Relaxed structures from a DFT study of interstitial Mo at the 90° Shockley partial in Si (Fd-3m)

They can include metastable forms and reference structures, such as a clean host or a free molecule. Learned potentials proposed many of the starting structures, and made any amorphous part.

The defect in the dipole's cell (MoSi576), relaxed in r2SCAN:
577
Lattice="18.8433 -18.9121 -0.0004 21.0148 18.9121 -0.0003 0 0 15.3992" pbc="T T T"
Si 16.459 -12.99 0.043
Si 23.085 -12.993 0.044
Si 18.673 -12.204 0.037
Si 25.258 -12.159 0.037
Si 11.923 -9.873 0.023
Si 7.473 -6.661 0.048
Si 9.703 -5.792 0.043
Si 30.71 5.723 0.011
Si 32.94 6.628 0.038
Si 26.255 9.048 -0.001
Si 28.494 9.851 0.027
Si 15.149 12.202 0.032
Si 21.751 12.211 0.038
Si 17.334 13.005 0.044
Si 23.967 12.996 0.046
Si 21.014 -16.153 0.1
Si 16.567 -15.349 0.087
Si 9.694 -3.375 0.065
Si 5.066 -2.75 0.106
Si 31.721 -2.716 0.132
Si 35.375 2.753 0.116
Si 8.651 2.898 0.128
Si 30.829 3.268 0.062
Si 4.346 3.567 0.1
Si 17.24 15.356 0.105
Si 23.87 15.356 0.091
Si 19.418 16.161 0.1
Si 37.968 -0.392 0.191
Si 2.487 0.401 0.191
Si 4.743 -0.394 0.259
Si 35.716 0.405 0.277
Si 31.032 -0.446 0.503
Si 9.094 0.619 0.531
Si 11.362 0.63 1.423
Si 28.94 -0.689 1.666
Si 15.741 -0.395 1.691
Si 24.673 0.393 1.707
Si 26.376 -3.634 1.829
Si 13.145 -3.476 1.821
Si 19.89 -3.542 1.83
Si 15.444 -2.741 1.818
Si 22.126 -2.74 1.825
Si 22.407 -0.39 1.762
Si 18.001 0.399 1.755
Si 18.284 2.749 1.815
Si 24.997 2.738 1.81
Si 11.779 2.912 1.783
Si 27.312 3.476 1.839
Si 13.992 3.601 1.802
Si 20.521 3.551 1.828
Si 14.053 5.94 1.843
Si 21.937 -9.855 1.918
Si 15.294 -9.839 1.926
Si 28.519 -9.796 1.869
Si 17.524 -9.055 1.916
Si 24.131 -9.054 1.911
Si 10.815 -9.035 1.949
Si 30.73 -6.784 1.872
Si 17.554 -6.692 1.875
Si 24.139 -6.717 1.873
Si 26.339 -5.959 1.857
Si 13.081 -5.858 1.875
Si 19.785 -5.902 1.869
Si 28.576 -2.966 1.853
Si 20.629 5.91 1.866
Si 27.347 5.855 1.881
Si 29.608 6.601 1.933
Si 16.255 6.718 1.863
Si 22.863 6.698 1.874
Si 9.687 6.8 1.862
Si 29.615 9.015 1.943
Si 16.272 9.065 1.903
Si 22.896 9.061 1.915
Si 11.902 9.813 1.871
Si 25.129 9.842 1.926
Si 18.473 9.859 1.916
Si 17.704 -16.144 2.022
Si 19.899 -15.352 2.016
Si 13.098 -13.016 1.975
Si 19.786 -12.998 1.969
Si 15.322 -12.207 1.962
Si 21.982 -12.206 1.963
Si 10.825 -6.628 1.954
Si 6.316 -5.889 1.977
Si 32.891 -5.931 1.954
Si 32.814 -3.587 2.012
Si 6.244 -3.517 2.017
Si 34.967 -2.752 2.029
Si 8.465 -2.651 2.026
Si 5.444 2.767 2.036
Si 34.211 3.532 2.032
Si 7.572 3.661 2.04
Si 7.51 5.992 1.968
Si 18.435 12.212 1.962
Si 25.105 12.214 1.965
Si 20.635 13.003 1.968
Si 20.533 15.358 2.017
Si 22.731 16.149 2.023
Si 1.421 -0.402 2.111
Si 39.03 0.41 2.11
Si 32.007 2.668 2.064
Si 34.571 -0.412 2.177
Si 5.812 0.42 2.206
Si 32.272 0.325 2.325
Si 8.091 -0.312 2.389
Si 12.374 -0.304 3.417
Si 25.698 -0.407 3.639
Si 27.967 0.303 3.559
Si 14.666 0.408 3.59
Si 25.398 -2.754 3.744
Si 12.022 -2.647 3.738
Si 19.076 -0.397 3.687
Si 21.333 0.408 3.693
Si 14.998 2.753 3.719
Si 21.616 2.758 3.744
Si 17.218 3.548 3.743
Si 23.884 3.542 3.744
Si 10.777 3.76 3.734
Si 18.635 -9.844 3.846
Si 25.222 -9.83 3.84
Si 20.849 -9.052 3.838
Si 27.419 -9.055 3.798
Si 14.167 -9.049 3.846
Si 14.194 -6.668 3.806
Si 20.874 -6.694 3.8
Si 27.416 -6.738 3.784
Si 29.638 -6.068 3.795
Si 16.447 -5.902 3.795
Si 23.086 -5.894 3.794
Si 29.637 -3.769 3.777
Si 16.545 -3.538 3.75
Si 23.18 -3.538 3.759
Si 18.805 -2.749 3.751
Si 28.404 2.643 3.767
Si 17.319 5.907 3.784
Si 23.972 5.906 3.792
Si 10.781 6.065 3.774
Si 12.999 6.745 3.774
Si 19.536 6.702 3.795
Si 26.226 6.671 3.808
Si 13 9.065 3.797
Si 19.567 9.061 3.835
Si 26.255 9.052 3.846
Si 15.189 9.86 3.831
Si 21.783 9.85 3.845
Si 21.015 -16.154 3.949
Si 16.572 -15.349 3.942
Si 16.459 -12.99 3.893
Si 23.085 -12.995 3.894
Si 18.673 -12.203 3.887
Si 25.257 -12.162 3.888
Si 11.929 -9.852 3.876
Si 7.474 -6.662 3.893
Si 9.704 -5.792 3.89
Si 9.694 -3.375 3.914
Si 30.736 3.382 3.921
Si 30.718 5.793 3.886
Si 32.95 6.662 3.893
Si 28.496 9.848 3.868
Si 15.151 12.2 3.872
Si 21.75 12.21 3.887
Si 17.332 13.01 3.889
Si 23.967 12.995 3.895
Si 17.231 15.361 3.942
Si 23.87 15.355 3.939
Si 19.412 16.162 3.945
Si 31.755 -2.868 3.976
Si 5.066 -2.75 3.954
Si 37.934 -0.394 4.025
Si 2.494 0.402 4.038
Si 35.381 2.757 3.957
Si 8.652 2.897 3.977
Si 4.347 3.566 3.95
Si 4.748 -0.393 4.107
Si 35.667 0.397 4.075
Si 31.314 -0.587 4.352
Si 9.094 0.619 4.38
Si 29.068 -0.622 5.345
Si 11.362 0.63 5.272
Si 15.741 -0.393 5.54
Si 22.389 -0.387 5.623
Si 18.002 0.401 5.605
Si 24.642 0.404 5.577
Si 11.779 2.912 5.633
Si 28.52 -9.799 5.72
Si 30.736 -6.792 5.727
Si 17.553 -6.692 5.725
Si 24.158 -6.696 5.722
Si 13.082 -5.853 5.726
Si 19.784 -5.901 5.72
Si 26.364 -5.928 5.703
Si 26.424 -3.591 5.67
Si 13.145 -3.472 5.671
Si 19.887 -3.542 5.683
Si 28.64 -2.905 5.67
Si 15.444 -2.739 5.668
Si 22.12 -2.738 5.678
Si 24.97 2.748 5.674
Si 18.286 2.751 5.663
Si 27.272 3.485 5.685
Si 13.992 3.601 5.652
Si 20.526 3.551 5.674
Si 14.053 5.94 5.694
Si 20.629 5.91 5.714
Si 27.337 5.864 5.732
Si 16.254 6.72 5.713
Si 22.863 6.697 5.722
Si 9.688 6.798 5.712
Si 11.904 9.806 5.724
Si 13.096 -13.014 5.823
Si 19.791 -12.994 5.818
Si 15.322 -12.207 5.811
Si 21.987 -12.199 5.812
Si 15.294 -9.838 5.775
Si 21.946 -9.845 5.768
Si 17.524 -9.054 5.766
Si 10.813 -9.024 5.801
Si 24.141 -9.04 5.76
Si 10.825 -6.62 5.805
Si 32.908 -5.966 5.816
Si 6.316 -5.887 5.822
Si 7.51 5.991 5.819
Si 29.594 6.637 5.794
Si 29.607 9.038 5.799
Si 16.271 9.068 5.754
Si 22.896 9.061 5.764
Si 25.128 9.844 5.776
Si 18.473 9.859 5.765
Si 18.433 12.213 5.807
Si 25.105 12.215 5.814
Si 20.634 13.003 5.816
Si 17.711 -16.142 5.87
Si 19.905 -15.349 5.867
Si 32.844 -3.634 5.886
Si 6.245 -3.516 5.864
Si 34.98 -2.754 5.879
Si 8.466 -2.651 5.875
Si 1.417 -0.402 5.949
Si 39.025 0.409 5.936
Si 31.969 2.662 5.867
Si 5.446 2.766 5.884
Si 34.19 3.527 5.859
Si 7.573 3.66 5.89
Si 20.53 15.359 5.862
Si 22.729 16.149 5.87
Si 34.622 -0.406 6.037
Si 5.814 0.42 6.056
Si 8.092 -0.313 6.239
Si 32.339 0.324 6.206
Si 12.373 -0.303 7.268
Si 28.054 0.309 7.318
Si 14.666 0.409 7.44
Si 19.069 -0.396 7.541
Si 25.752 -0.398 7.459
Si 21.322 0.41 7.55
Si 27.422 -9.049 7.647
Si 20.88 -6.689 7.648
Si 27.423 -6.729 7.631
Si 29.642 -6.05 7.639
Si 16.447 -5.901 7.644
Si 23.094 -5.887 7.641
Si 29.649 -3.745 7.615
Si 16.543 -3.538 7.601
Si 23.194 -3.53 7.603
Si 18.802 -2.748 7.602
Si 25.417 -2.74 7.583
Si 12.022 -2.645 7.588
Si 28.404 2.655 7.597
Si 14.998 2.753 7.568
Si 21.605 2.761 7.601
Si 17.219 3.549 7.591
Si 23.868 3.548 7.603
Si 10.777 3.758 7.585
Si 17.319 5.908 7.634
Si 23.967 5.911 7.645
Si 10.782 6.063 7.625
Si 13 6.743 7.626
Si 19.537 6.702 7.644
Si 16.464 -12.985 7.74
Si 23.087 -12.992 7.743
Si 18.678 -12.199 7.736
Si 25.259 -12.158 7.737
Si 11.93 -9.846 7.725
Si 18.639 -9.84 7.695
Si 25.226 -9.825 7.689
Si 14.168 -9.046 7.695
Si 20.853 -9.048 7.688
Si 14.194 -6.666 7.655
Si 7.47 -6.648 7.743
Si 9.703 -5.787 7.742
Si 30.733 3.397 7.742
Si 30.718 5.809 7.727
Si 26.221 6.675 7.659
Si 32.952 6.669 7.739
Si 13.001 9.062 7.65
Si 19.567 9.061 7.684
Si 26.252 9.057 7.698
Si 21.783 9.85 7.694
Si 15.192 9.854 7.69
Si 28.487 9.87 7.718
Si 15.157 12.192 7.742
Si 21.75 12.21 7.735
Si 17.337 13.006 7.741
Si 23.967 12.995 7.745
Si 21.022 -16.153 7.796
Si 16.57 -15.344 7.783
Si 9.694 -3.372 7.765
Si 31.774 -2.868 7.829
Si 5.067 -2.752 7.804
Si 35.374 2.765 7.792
Si 8.652 2.896 7.828
Si 4.351 3.567 7.799
Si 17.237 15.356 7.793
Si 23.87 15.355 7.788
Si 19.416 16.161 7.795
Si 37.968 -0.391 7.869
Si 2.49 0.401 7.881
Si 35.722 0.412 7.919
Si 4.745 -0.395 7.954
Si 31.342 -0.585 8.2
Si 9.094 0.618 8.232
Si 11.361 0.629 9.124
Si 29.082 -0.615 9.163
Si 15.737 -0.393 9.392
Si 24.677 0.399 9.406
Si 26.429 -3.585 9.513
Si 13.144 -3.472 9.522
Si 19.892 -3.539 9.529
Si 28.644 -2.893 9.513
Si 15.442 -2.739 9.519
Si 22.127 -2.735 9.522
Si 22.41 -0.387 9.462
Si 17.996 0.401 9.457
Si 24.974 2.746 9.521
Si 18.28 2.751 9.515
Si 11.78 2.911 9.484
Si 27.277 3.478 9.527
Si 13.993 3.6 9.503
Si 20.517 3.554 9.527
Si 14.054 5.939 9.546
Si 15.297 -9.833 9.624
Si 21.948 -9.843 9.617
Si 28.521 -9.796 9.568
Si 17.528 -9.051 9.615
Si 24.143 -9.037 9.609
Si 30.735 -6.78 9.574
Si 17.556 -6.689 9.574
Si 24.161 -6.693 9.57
Si 13.081 -5.853 9.576
Si 19.787 -5.899 9.567
Si 26.367 -5.923 9.55
Si 20.627 5.913 9.566
Si 27.337 5.862 9.579
Si 16.256 6.717 9.567
Si 22.861 6.701 9.575
Si 29.584 6.661 9.625
Si 9.689 6.8 9.561
Si 16.274 9.064 9.611
Si 22.895 9.063 9.616
Si 29.602 9.054 9.64
Si 11.904 9.815 9.572
Si 25.128 9.844 9.629
Si 18.475 9.856 9.615
Si 17.717 -16.14 9.709
Si 19.91 -15.347 9.711
Si 13.104 -13.004 9.668
Si 19.793 -12.992 9.667
Si 15.329 -12.201 9.659
Si 21.989 -12.197 9.661
Si 10.813 -9.023 9.651
Si 10.825 -6.62 9.656
Si 6.315 -5.888 9.678
Si 32.905 -5.946 9.676
Si 6.243 -3.516 9.718
Si 34.982 -2.752 9.726
Si 8.464 -2.651 9.727
Si 31.978 2.696 9.682
Si 5.444 2.767 9.736
Si 34.201 3.542 9.702
Si 7.572 3.66 9.74
Si 7.511 5.992 9.668
Si 18.438 12.209 9.658
Si 25.104 12.215 9.666
Si 20.637 13.002 9.667
Si 20.534 15.357 9.711
Si 22.733 16.149 9.72
Si 32.835 -3.607 9.763
Si 1.428 -0.401 9.801
Si 39.042 0.413 9.786
Si 34.662 -0.398 9.858
Si 5.809 0.419 9.905
Si 32.41 0.376 9.999
Si 8.088 -0.313 10.09
Si 12.372 -0.304 11.12
Si 28.063 0.291 11.146
Si 25.751 -0.405 11.309
Si 14.665 0.408 11.292
Si 16.545 -3.538 11.449
Si 23.191 -3.532 11.449
Si 18.805 -2.749 11.449
Si 25.413 -2.746 11.427
Si 12.021 -2.647 11.44
Si 19.076 -0.397 11.386
Si 21.332 0.408 11.391
Si 28.402 2.647 11.449
Si 14.998 2.751 11.42
Si 21.604 2.76 11.448
Si 17.218 3.547 11.445
Si 23.866 3.545 11.449
Si 10.777 3.76 11.434
Si 18.639 -9.84 11.544
Si 25.227 -9.824 11.538
Si 14.169 -9.046 11.544
Si 20.852 -9.048 11.537
Si 27.424 -9.046 11.494
Si 14.195 -6.666 11.505
Si 20.878 -6.69 11.497
Si 27.424 -6.725 11.478
Si 29.643 -6.036 11.486
Si 16.448 -5.901 11.494
Si 23.092 -5.889 11.489
Si 29.651 -3.727 11.463
Si 30.72 3.46 11.534
Si 30.707 5.85 11.548
Si 17.32 5.905 11.486
Si 23.968 5.908 11.494
Si 10.781 6.066 11.475
Si 12.999 6.747 11.475
Si 19.536 6.703 11.497
Si 26.224 6.666 11.511
Si 26.254 9.05 11.55
Si 13 9.069 11.499
Si 19.567 9.062 11.537
Si 15.19 9.86 11.541
Si 21.784 9.851 11.547
Si 21.015 -16.152 11.648
Si 16.587 -15.344 11.625
Si 16.466 -12.986 11.588
Si 23.087 -12.992 11.593
Si 18.679 -12.2 11.586
Si 25.259 -12.157 11.586
Si 11.931 -9.847 11.575
Si 7.471 -6.659 11.599
Si 9.702 -5.791 11.594
Si 9.693 -3.374 11.616
Si 35.401 2.76 11.623
Si 4.347 3.567 11.65
Si 32.955 6.668 11.585
Si 28.491 9.854 11.577
Si 15.153 12.2 11.596
Si 21.751 12.211 11.588
Si 17.338 13.002 11.589
Si 23.967 12.996 11.597
Si 17.243 15.351 11.635
Si 23.87 15.356 11.64
Si 19.422 16.159 11.646
Si 31.75 -2.78 11.693
Si 5.066 -2.75 11.656
Si 37.986 -0.393 11.717
Si 2.489 0.402 11.738
Si 8.652 2.898 11.677
Si 4.744 -0.394 11.808
Si 35.746 0.411 11.751
Si 31.329 -0.451 11.926
Si 9.092 0.619 12.081
Si 28.995 -0.723 13.015
Si 11.36 0.63 12.974
Si 15.741 -0.395 13.241
Si 24.666 0.396 13.248
Si 22.403 -0.389 13.312
Si 18.002 0.398 13.305
Si 11.778 2.912 13.334
Si 28.521 -9.792 13.418
Si 30.73 -6.77 13.425
Si 17.553 -6.694 13.423
Si 24.147 -6.709 13.42
Si 13.08 -5.857 13.426
Si 19.784 -5.902 13.417
Si 26.351 -5.949 13.4
Si 26.388 -3.62 13.363
Si 13.144 -3.476 13.372
Si 19.89 -3.542 13.378
Si 28.603 -2.973 13.389
Si 15.444 -2.741 13.368
Si 22.125 -2.739 13.371
Si 18.284 2.749 13.366
Si 24.962 2.74 13.368
Si 31.996 2.787 13.427
Si 27.265 3.457 13.375
Si 13.992 3.6 13.352
Si 20.522 3.551 13.379
Si 27.338 5.845 13.431
Si 14.053 5.939 13.394
Si 20.629 5.91 13.417
Si 16.255 6.717 13.416
Si 22.863 6.698 13.426
Si 9.688 6.803 13.411
Si 11.902 9.823 13.422
Si 13.096 -13.027 13.516
Si 19.789 -12.996 13.518
Si 15.323 -12.214 13.508
Si 21.985 -12.203 13.512
Si 21.941 -9.851 13.467
Si 15.292 -9.842 13.473
Si 17.523 -9.057 13.464
Si 10.811 -9.034 13.503
Si 24.136 -9.048 13.459
Si 10.824 -6.627 13.506
Si 6.316 -5.889 13.529
Si 32.894 -5.919 13.52
Si 34.248 3.507 13.544
Si 7.511 5.993 13.518
Si 29.593 6.615 13.493
Si 29.607 9.024 13.503
Si 16.273 9.064 13.458
Si 22.896 9.061 13.466
Si 25.129 9.842 13.479
Si 18.473 9.859 13.466
Si 18.436 12.214 13.511
Si 25.105 12.214 13.516
Si 20.636 13.003 13.519
Si 17.705 -16.143 13.568
Si 19.9 -15.351 13.566
Si 32.805 -3.569 13.612
Si 6.244 -3.516 13.568
Si 34.986 -2.792 13.576
Si 8.464 -2.651 13.577
Si 5.444 2.768 13.585
Si 7.572 3.662 13.589
Si 20.534 15.358 13.566
Si 22.732 16.15 13.573
Si 1.419 -0.4 13.657
Si 34.773 -0.439 13.731
Si 32.589 0.353 13.687
Si 39.028 0.41 13.652
Si 5.81 0.421 13.757
Si 8.089 -0.312 13.94
Mo 30.326 0.974 14.012
Si 12.373 -0.304 14.967
Si 25.721 -0.428 15.147
Si 14.667 0.408 15.14
Si 19.075 -0.399 15.237
Si 28.002 0.255 15.182
Si 21.331 0.407 15.243
Si 27.421 -9.047 15.346
Si 20.873 -6.696 15.347
Si 27.419 -6.726 15.333
Si 29.638 -6.037 15.343
Si 16.445 -5.907 15.344
Si 23.085 -5.898 15.34
Si 29.648 -3.729 15.345
Si 16.544 -3.542 15.299
Si 23.18 -3.542 15.301
Si 18.805 -2.752 15.3
Si 25.402 -2.769 15.286
Si 12.022 -2.647 15.288
Si 28.382 2.589 15.285
Si 14.998 2.752 15.268
Si 21.609 2.758 15.3
Si 17.219 3.546 15.293
Si 23.874 3.542 15.303
Si 10.776 3.761 15.284
Si 17.321 5.905 15.334
Si 23.971 5.905 15.345
Si 10.781 6.066 15.324
Si 12.999 6.747 15.323
Si 19.537 6.703 15.345
Si 12.999 9.068 15.345
Si 18.635 -9.845 15.395
Si 25.224 -9.826 15.389
Si 14.162 -9.061 15.394
Si 20.848 -9.054 15.387
Si 14.191 -6.676 15.355
Si 26.228 6.665 15.36
Si 19.567 9.061 15.386
Si 15.188 9.862 15.384
Si 21.783 9.85 15.396
